First-principles data

Compound  Space group  System  Theory  Remark  Result
H-terminated Si(110) (apart from the reaction site)  -  band of the scissor of SbH2 bonded to Si (one mode per cell) at the reacting site after the step SbH3(g) → SbH2* + H* (at two bonded surface atoms (bare Si and bare Si)), cell area 1.3 nm²  r2SCAN+rVV10  the product may have lower forms  wave number (harmonic) 814 1/cm; harmonic wavenumber with deuterium substituted for hydrogen 578 1/cm
gaseous RuMe⁻  -  triplet, anion of: methylruthenium  ωB97X-D3(BJ)  -  distance between the ruthenium and carbon atoms 2.032 Å
Sc₂O₃ (amorphous)  -  reaction Sc-O + H2O → Sc-OH + H-O of one molecule with one Sc-O bond, one representative bond of length 2.31 Å between the attacked Sc (bound to 7 O) and the departing O (bound to 4 Sc, at 90°, 100° and 132° to the bond)  r2SCAN+rVV10  this method missed its lab check on reaction energies; a learned potential made the glass; other bonds change too; the search is unsure in glasses with a metal  reaction free energy (25 °C, 1 bar of each gas) 1.79 eV; reaction free energy (400 °C, 1 bar of each gas) 2.47 eV; reaction free energy (900 °C, 1 bar of each gas) 3.34 eV
gaseous ZnEt(vinyl)  -  name: ethyl(vinyl)zinc  ωB97M-V//ωB97X-D3(BJ)  not checked against measurements; the ion is at best metastable  electron affinity E(optimized neutral) − E(optimized anion) -0.42 eV; vertical photodetachment energy of the anion 0.21 eV
α-AlF3(01-12) at its fivefold site  -  ligand transfer F* + GeCl4 → Cl* + GeFCl3, which hands Cl to a top Al atom (originally bonded to 5 F), 1.92 nm² cell  RPBE//r2SCAN+rVV10  not checked against measurements; the ligand ends on another atom  ΔE_rxn (separated reactants → separated products) 0.51 eV; energy change on desorption of the gaseous product -0.39 eV
amorphous Si₃N₄ surface with 4.3 NH₂ nm⁻² and 4.3 NH nm⁻²  -  tetrakis(ethylmethylamido)hafnium adsorbed on a full inhibitor layer of acetic acid (bound by AcOH + NH2* → C2H3O2* + NH3; 4.3 per nm²), 1.16 nm² supercell  transition-state theory on HSE06-D3(BJ)//r2SCAN+rVV10  not checked against measurements; crowded by its periodic images; one patch of a glass that a learned potential made; the slab has a lower form; with estimated vibrations  Arrhenius activation energy of molecular desorption at 250 °C 0.88 eV; lg(k_des/s⁻¹), molecular desorption, T = 150 °C 10.0; lg(k_des/s⁻¹), molecular desorption, T = 250 °C 12.0
rutile titanium dioxide  P4₂/mnm  interstitial nitrogen atom, μ_i = μ_i(pure element) for every species  r2SCAN with HSE06 band edges  a lower state may be missing; not checked against measurements  midgap formation energy 3.79 eV; most stable charge state with the Fermi level at midgap 3 e
dicobalt hexacarbonyl tert-butylacetylene adsorbed on amorphous SiO2 with 4.1 OH per nm²  -  adsorbed as the whole molecule, 0.69 per square nanometre  r2SCAN+rVV10  this method missed its lab check; one small patch, and a learned potential made the glass; the surface is metastable, as it has a lower form  adsorption energy, defined as E(adsorbate/surface) − E(surface) − E(free adsorbate) -1.04 eV
non-crystalline In–Ga–Zn oxide with [In]:[Ga]:[Zn] = 2:1:2  -  O atom (bonded to 2 In and 2 Zn; 3.78 Å from the defect) at an O vacancy (charge +2; the missing O was bonded to 3 In; nearest metals In at 2.5 Å, In at 2.5 Å, In at 2.5 Å, In at 3.3 Å and Zn at 3.4 Å)  r²SCAN  not checked against measurements; a learned potential made the glass; includes a lasting rearrangement of the glass; without the cell's charged background, about 0.2 eV higher per unit of positive charge; with the core hole its sign may differ  initial-state chemical shift of the O 1s binding energy from its mean in the defect-free film -0.10 eV; initial-state O 1s core-level binding energy shift relative to the same atom in the defect-free structure 0.25 eV
zirconium disilicide (ZrSi₂)  Cmcm  -  r2SCAN+rVV10//rev-vdW-DF2  not checked against measurements  ΔG_f(200 °C), harmonic approximation -0.678 eV/atom; ΔG_f(300 °C), harmonic approximation -0.676 eV/atom; ΔG_f(400 °C), harmonic approximation -0.673 eV/atom
Al(CH3)Cl2 adsorbed on Mo(321)  -  -  optB88-vdW//rev-vdW-DF2  the same calculation in rev-vdW-DF2 missed its lab check on binding energies; some starts fell apart, so it may be short-lived  harmonic ΔG_ads at 200 °C, 10 Pa -1.67 eV; harmonic ΔG_ads at 300 °C, 10 Pa -1.40 eV; harmonic ΔG_ads at 400 °C, 10 Pa -1.12 eV
CH₂C(O)CHC(CH₂)O* → CH₂C(CH)O* + CH₂CO* on Ni(111)  -  -  rev-vdW-DF2  -  stretched C–C distance of the dissociating bond in the transition state 2.05 Å; absolute value of the transition-state imaginary frequency, frozen slab 311 1/cm; net Bader charge of the adsorbate at the transition state -1.28 e; change in forward activation energy on including zero-point energy -0.12 eV
zinc-blende SiGe  F4̄3m  complex formed by an interstitial fluorine atom and a silicon vacancy defect, ordered compound, not a random alloy, M_tot(q = -1) = 2 μB, M_tot(q = -2) = 1 μB  DD-r2SCAN  the same atoms are lower as another defect; the spin is unsure; such values missed their lab check  luminescence band width at 0 K for capture of a hole by the defect with charge -2 0.11 eV
Pt  Fm-3m  interstitial B, under 1 bar each of B2H6 and H2, if no compound forms  PBEsol on rescaled r2SCAN geometries  the same calculation in r2SCAN missed its lab check on heats of solution; run without spin, though r2SCAN would give the crystal moments; beyond the dilute limit, so only a formal value  log10 of the boron solubility (atoms per host atom) at 100 °C 9.6; log10 of the boron solubility (atoms per host atom) at 400 °C 7.6; log10 of the boron solubility (atoms per host atom) at 800 °C 6.8
pristine Ir(111)  -  surface Ir atom (bonded to 9 Ir, and to N and Zr of the adsorbate; 0.2 Å above the adsorbate-free surface's top heavy atom; one of 2 alike) beside reacted ZrCp(NMe2)3 (split into C9H17N2Zr (on Ir) and C2H6N (on Ir)), 0.98 nm⁻² coverage  RPBE ΔSCF on r2SCAN+rVV10 geometries  its lab check passed, but had no case like this; other products may be lower  BE(Ir 4f7/2) relative to the Fermi edge with single-line experimental calibration 60.66 eV; E_B(Ir 4f7/2) − E_B(substrate Ir 4f7/2) -0.14 eV
Al at the Σ5 [001] symmetric tilt grain boundary with (210) boundary plane in fcc Rh  -  on Rh sites, solute coverage 1.24 atoms/nm²  r²SCAN  -  smallest distance between an aluminum atom and any rhodium atom 2.36 Å; Bader charge of the Al solute 2.07 e; normal expansion relative to the clean grain boundary -0.02 Å
Cl⁺ elimination from TiF₂Cl₂⁺ in vacuum to yield TiF₂Cl  -  -  ωB97M-V//ωB97X-D3(BJ)  not checked against measurements  D(0 K) 5.17 eV
gas-phase dissociation BMe2(O2CH)⁻ → BMe(O2CH) + CH3⁻  -  -  ωB97M-V//ωB97X-D3(BJ)  not checked against measurements; the ion is at best metastable  D(0 K) 3.21 eV
polar orthorhombic (Pca21) ZrO2 with Cd on 3.12% of the cation sites and compensating vacancies on 1.56% of the O sites  -  stress-free, one quasi-random Zr31CdO63 cell, single domain, axis 1 the long one and 3 along the polarization as counted from fluorite  r2SCAN+rVV10  not checked against measurements  33 component of the piezoelectric strain tensor d -2.2 pm/V; 31 component of the piezoelectric strain tensor d -1.8 pm/V; 32 component of the piezoelectric strain tensor d -3.6 pm/V; 15 component of the piezoelectric strain tensor d -2.4 pm/V; 24 component of the piezoelectric strain tensor d 8.4 pm/V; d33,f (clamped film, along c) -3.96 pm/V
non-crystalline In–Ga–Zn oxide with [In]:[Ga]:[Zn] = 3:1:2  -  In atom (neighbours O at 2.02, 2.04, 2.05 and 2.08 Å; nearest metal Zn at 3.01 Å; 3.99 Å from the defect) at an O vacancy (charge +1; the missing O was bonded to 1 In, 2 Ga and 1 Zn; nearest metals In at 1.8 Å, Ga at 2.1 Å, Zn at 2.1 Å, Ga at 2.2 Å and In at 3.8 Å)  r²SCAN  a learned potential made the glass; it may ionize in a larger cell; this form is never the stable one in HSE06  s-orbital spin population in the atom's PAW sphere 0.004 electrons; α minus β p-electron population in the atom's PAW sphere 0.001 electrons; l = 2 spin population in the atom's PAW augmentation sphere 0.000 electrons
gas-phase dissociative ionization e⁻ + RuCpEt(CO)2 → RuCp(CO)2 + C2H5⁺ + 2 e⁻  -  -  B2GP-PLYP-D3(BJ)//ωB97X-D3(BJ)  not checked against measurements  thermochemical threshold at 0 K 10.44 eV
TiN(111), with a full layer of O in the places of the next N, and H on one O in three  -  C atom (in C5H14AlO; bonded to 3 H and C; one of 2 alike) of reacted AlMe2(OiPr) (turned into C5H14AlO (with H from the slab, on O)), coverage 1.08 per nm²  RPBE ΔSCF on r2SCAN+rVV10 geometries  its lab check passed, but had no case like this; an idealized termination; other products may be lower; the hole is probably overscreened in this small cell  BE(C 1s) relative to the Fermi edge with single-line experimental calibration 285.82 eV
the gas-phase dissociation Nb(NH2)⁻ → Nb⁻ + NH2  -  -  ωB97M-V//ωB97X-D3(BJ)  not checked against measurements; an atom's spin-orbit lowering may be too small  D(0 K) 3.71 eV
a free-standing (001) film of 8 cation layers cut from polar orthorhombic (Pca21) HfO2  -  polar axis c, with 1 × (OH⁻ added on the positive face and H⁺ added on the negative face) per 26 Å² cell  r2SCAN+rVV10  not checked against measurements  average bond length d_avg in cation layer 1 counted from the face on the positive side of the polarization 2.078 Å; average bond length d_avg in cation layer 2 counted from the face on the positive side of the polarization 2.133 Å; average bond length d_avg in cation layer 3 counted from the face on the positive side of the polarization 2.131 Å; average bond length d_avg in cation layer 4 counted from the face on the positive side of the polarization 2.131 Å; average bond length d_avg in cation layer 5 counted from the face on the positive side of the polarization 2.131 Å; average bond length d_avg in cation layer 6 counted from the face on the positive side of the polarization 2.131 Å